Computed values

formula, symmetry, method, result
Nd2O3, C2/m, hybrid DFT (HSE06), net magnetic moment μ 0.00 μ_B/atom
Ta3Nb2CN4, No. 156, DFT-LDA, calculated electronic band gap 0.00 eV